Calculated properties

Calculations on the gas-phase ligand exchange Cu(iPr-amd) + BCl3 → CuCl + BCl2N(C(CH3)(NCH(CH3)2))(CH(CH3)2) (iPr-amd: N,N'-diisopropylacetamidinate) with ωB97M-V//ωB97X-D3(BJ) (remark: not checked against measurements) yield a ΔH$_r$(T = 298 K) of -132.8 kJ mol⁻¹, a free enthalpy of reaction Δ$_r$G at 100 °C and 1 bar of -125.6 kJ mol⁻¹, a free enthalpy of reaction Δ$_r$G at 200 °C and 1 bar of -123.3 kJ mol⁻¹, a free enthalpy of reaction Δ$_r$G at 300 °C and 1 bar of -120.8 kJ mol⁻¹ and a free enthalpy of reaction Δ$_r$G at 400 °C and 1 bar of -118.3 kJ mol⁻¹.

With PW6B95-D3(BJ)//ωB97X-D3(BJ), we obtain for the gas-phase ligand-exchange reaction SiHCl(CH$_3$)$_2$ + AlH$_3$ → SiH$_2$ClCH$_3$ + AlH$_2$(CH$_3$) (remark: not checked against measurements) a ΔH$_r$(T = 298 K) of 6.6 kJ mol⁻¹.

Calculations on the gas-phase oxidative addition Ru(dmbd)(CO)2 + GeH4 → RuH(GeH3)(dmbd)(CO)2 (dmbd: 2,3-dimethylbutadiene) with r2SCAN-D4//ωB97X-D3(BJ) (remark: the same calculation in ωB97M-V missed its lab check on transition metals' reaction enthalpies; the bond is only partly broken in the product) yield a ΔH$_r$(T = 298 K) of -104.4 kJ mol⁻¹.

With ωB97M-V//ωB97X-D3(BJ), we obtain for the gas-phase ligand-exchange reaction Rh(hfac)(CO)$_2$ + Al(CH$_3$)$_2$Cl → RhCl(CO)$_2$ + Al(hfac)(CH$_3$)$_2$ (hfac: hexafluoroacetylacetonate) (remark: not checked against measurements) a ΔH$_r$(T = 298 K) of 0.3 kJ mol⁻¹, a free enthalpy of reaction Δ$_r$G at 100 °C and 1 bar of -1.7 kJ mol⁻¹, a free enthalpy of reaction Δ$_r$G at 200 °C and 1 bar of -2.5 kJ mol⁻¹, a free enthalpy of reaction Δ$_r$G at 300 °C and 1 bar of -3.3 kJ mol⁻¹ and a free enthalpy of reaction Δ$_r$G at 400 °C and 1 bar of -4.2 kJ mol⁻¹.

With PBE0-D3(BJ)//ωB97X-D3(BJ), we obtain for the gas-phase reaction Ti(CH$_3$O)$_2$F$_2$ + CH$_3$OH → Ti(CH$_3$O)$_3$F + HF (remark: the same calculation in ωB97M-V missed its lab check on transition metals' reaction enthalpies) a ΔH$_r$(T = 298 K) of 37.0 kJ mol⁻¹.

With r2SCAN-D4//ωB97X-D3(BJ), we obtain for the gas-phase reaction Hf(MeCp)2(CH3)2 + Si(OH)(CH3)(OSiH3)2 → Hf(OSi(CH3)(OSiH3)2)(MeCp)2(CH3) + CH4 (second reactant: a molecular model of a silanol beside a methyl; surface modeled: a low-k organosilicate) (remark: not checked against measurements) a ΔH$_r$(T = 298 K) of -211.8 kJ mol⁻¹.

With PBE0-D3(BJ)//ωB97X-D3(BJ), we obtain for the gas-phase protolysis of the antimony complex Sb(N(CH$_3$)$_2$)3 by N$_2$H$_4$ to give Sb(N(CH$_3$)$_2$)2(NH$_2$NH) + HN(CH$_3$)$_2$ a ΔH$_r$(T = 298 K) of 1.3 kJ mol⁻¹.

With PW6B95-D3(BJ)//ωB97X-D3(BJ), we obtain for the gas-phase reaction CuCl + CH$_3$CH$_2$OH → Cu(CH$_3$CH$_2$O) + HCl (remark: the same calculation in ωB97M-V missed its lab check on transition metals' reaction enthalpies) a ΔH$_r$(T = 298 K) of 123.9 kJ mol⁻¹.

Calculations on the gas-phase protolysis Pt(CH3)2(cod) + HN(CH3)2 → Pt(N(CH3)2)(CH3)(cod) + CH4 (cod: 1,5-cyclooctadiene) with ωB97M-V//ωB97X-D3(BJ) (remark: this method missed its lab check on transition metals' reaction enthalpies) yield a ΔH$_r$(T = 298 K) of 0.9 kJ mol⁻¹, a free enthalpy of reaction Δ$_r$G at 100 °C and 1 bar of 17.2 kJ mol⁻¹, a free enthalpy of reaction Δ$_r$G at 200 °C and 1 bar of 21.8 kJ mol⁻¹, a free enthalpy of reaction Δ$_r$G at 300 °C and 1 bar of 26.5 kJ mol⁻¹ and a free enthalpy of reaction Δ$_r$G at 400 °C and 1 bar of 31.3 kJ mol⁻¹.

Calculations on the gas-phase conversion of Cu(acac) to CuH(SiHCl$_2$)(acac) by oxidative addition of SiH$_2$Cl$_2$ (acac: acetylacetonate) with PBE0-D3(BJ)//ωB97X-D3(BJ) (remark: the same calculation in ωB97M-V missed its lab check on transition metals' reaction enthalpies; a species has a lower, rearranged form; a species is a high-lying triplet, not what would really form) yield a ΔH$_r$(T = 298 K) of 154.3 kJ mol⁻¹.

Calculations on the gas-phase oxidative addition IrCp(CO) + Cl2 → IrCpCl2(CO) with PBE0-D3(BJ)//ωB97X-D3(BJ) (remark: the same calculation in ωB97M-V missed its lab check on transition metals' reaction enthalpies; strong spin-orbit coupling is left out) yield a ΔH$_r$(T = 298 K) of -396.0 kJ mol⁻¹.

With ωB97M-V//ωB97X-D3(BJ), we obtain for the gas-phase protolysis BCl(OCH3)2 + CH3OH → B(OCH3)3 + HCl a ΔH$_r$(T = 298 K) of -44.7 kJ mol⁻¹, a free enthalpy of reaction Δ$_r$G at 100 °C and 1 bar of -32.4 kJ mol⁻¹, a free enthalpy of reaction Δ$_r$G at 200 °C and 1 bar of -29.0 kJ mol⁻¹, a free enthalpy of reaction Δ$_r$G at 300 °C and 1 bar of -25.7 kJ mol⁻¹ and a free enthalpy of reaction Δ$_r$G at 400 °C and 1 bar of -22.4 kJ mol⁻¹.

With ωB97M-V//ωB97X-D3(BJ), we obtain for the gas-phase protolysis SiFI3 + HI → SiI4 + HF a ΔH$_r$(T = 298 K) of 62.8 kJ mol⁻¹, a free enthalpy of reaction Δ$_r$G at 100 °C and 1 bar of 70.6 kJ mol⁻¹, a free enthalpy of reaction Δ$_r$G at 200 °C and 1 bar of 73.3 kJ mol⁻¹, a free enthalpy of reaction Δ$_r$G at 300 °C and 1 bar of 76.0 kJ mol⁻¹ and a free enthalpy of reaction Δ$_r$G at 400 °C and 1 bar of 78.8 kJ mol⁻¹.

With ωB97M-V//ωB97X-D3(BJ), we obtain for the gas-phase oxidative addition Rh(acac)(cod) + CH3CH2I → Rh(C2H5)(acac)(cod)I (acac: acetylacetonate, cod: 1,5-cyclooctadiene) (remark: this method missed its lab check on transition metals' reaction enthalpies) a ΔH$_r$(T = 298 K) of 3.6 kJ mol⁻¹, a free enthalpy of reaction Δ$_r$G at 100 °C and 1 bar of 73.5 kJ mol⁻¹, a free enthalpy of reaction Δ$_r$G at 200 °C and 1 bar of 92.5 kJ mol⁻¹, a free enthalpy of reaction Δ$_r$G at 300 °C and 1 bar of 111.4 kJ mol⁻¹ and a free enthalpy of reaction Δ$_r$G at 400 °C and 1 bar of 130.2 kJ mol⁻¹.

With PW6B95-D3(BJ)//ωB97X-D3(BJ), we obtain for the gas-phase ligand exchange Hf(N(CH3)2)3Cp + Zn(C2H5)2 → Hf(N(CH3)2)2(C2H5)Cp + Zn(N(CH3)2)(C2H5) (remark: not checked against measurements) a ΔH$_r$(T = 298 K) of 65.3 kJ mol⁻¹.

Calculations on gas-phase Cl₂ activation by RhCl₃ through oxidative addition to yield RhCl₅ with ωB97M-V//ωB97X-D3(BJ) (remark: this method missed its lab check on transition metals' reaction enthalpies; a ground state's spin is unsure; the path may end in a higher isomer of the product) yield a ΔH$_r$(T = 298 K) of -5.4 kJ mol⁻¹, a free enthalpy of reaction Δ$_r$G at 100 °C and 1 bar of 46.3 kJ mol⁻¹, a free enthalpy of reaction Δ$_r$G at 200 °C and 1 bar of 60.0 kJ mol⁻¹, a free enthalpy of reaction Δ$_r$G at 300 °C and 1 bar of 73.5 kJ mol⁻¹ and a free enthalpy of reaction Δ$_r$G at 400 °C and 1 bar of 86.9 kJ mol⁻¹.

With PBE0-D3(BJ)//ωB97X-D3(BJ), we obtain for the gas-phase ligand-exchange reaction Ti(CH$_3$)Cl$_3$ + Zn(C$_2$H$_5$)$_2$ → Ti(C$_2$H$_5$)Cl$_3$ + Zn(C$_2$H$_5$)(CH$_3$) (remark: not checked against measurements) a ΔH$_r$(T = 298 K) of -17.3 kJ mol⁻¹.

Calculations on the gas-phase reaction Sn(CH$_3$)$_4$ + N$_2$H$_4$ → Sn(NH$_2$NH)(CH$_3$)$_3$ + CH$_4$ with CCSD(T)//ωB97X-D3(BJ) yield a ΔH$_r$(T = 298 K) of -23.7 kJ mol⁻¹.

With ωB97M-V//ωB97X-D3(BJ), we obtain for the insertion reaction TaBr$_5$ + GeH$_2$ → Ta(GeH$_2$Br)Br$_4$ in the gas phase (remark: this method missed its lab check on transition metals' reaction enthalpies; the bond is only partly broken in the product) a ΔH$_r$(T = 298 K) of -161.3 kJ mol⁻¹, a free enthalpy of reaction Δ$_r$G at 100 °C and 1 bar of -101.4 kJ mol⁻¹, a free enthalpy of reaction Δ$_r$G at 200 °C and 1 bar of -85.0 kJ mol⁻¹, a free enthalpy of reaction Δ$_r$G at 300 °C and 1 bar of -68.6 kJ mol⁻¹ and a free enthalpy of reaction Δ$_r$G at 400 °C and 1 bar of -52.4 kJ mol⁻¹.

With PW6B95-D3(BJ)//ωB97X-D3(BJ), we obtain for the gas-phase protolysis RuH3F2 + H2 → RuH4F + HF (remark: the same calculation in ωB97M-V missed its lab check on transition metals' reaction enthalpies) a ΔH$_r$(T = 298 K) of -9.1 kJ mol⁻¹.

Calculations on the gas-phase reaction CH2CCHNH2 → CH2CCH + NH2 with CCSD(T)//PBE0-D3(BJ) (remark: not checked against measurements) yield a ΔH$_r$(T = 298 K) of 318.2 kJ mol⁻¹.

Calculations on the protolysis reaction NbBr$_5$(g) + (CH$_3$)$_3$CNH$_2$(g) → Nb((CH$_3$)$_3$CNH)Br$_4$(g) + HBr(g) with r2SCAN-D4//ωB97X-D3(BJ) (remark: the same calculation in ωB97M-V missed its lab check on transition metals' reaction enthalpies) yield a ΔH$_r$(T = 298 K) of 14.9 kJ mol⁻¹.

Calculations on the gas-phase reaction AlH$_2$(CH$_3$) + H$_2$ → AlH$_3$ + CH$_4$ with ωB97M-V//ωB97X-D3(BJ) yield a ΔH$_r$(T = 298 K) of -13.0 kJ mol⁻¹, a free enthalpy of reaction Δ$_r$G at 100 °C and 1 bar of -10.5 kJ mol⁻¹, a free enthalpy of reaction Δ$_r$G at 200 °C and 1 bar of -9.6 kJ mol⁻¹, a free enthalpy of reaction Δ$_r$G at 300 °C and 1 bar of -8.4 kJ mol⁻¹ and a free enthalpy of reaction Δ$_r$G at 400 °C and 1 bar of -7.0 kJ mol⁻¹.

With PBE0-D3(BJ)//ωB97X-D3(BJ), we obtain for the insertion reaction TiCl$_4$ + SiHCl → Ti(SiHCl$_2$)Cl$_3$ in the gas phase (remark: the same calculation in ωB97M-V missed its lab check on transition metals' reaction enthalpies) a ΔH$_r$(T = 298 K) of -138.1 kJ mol⁻¹.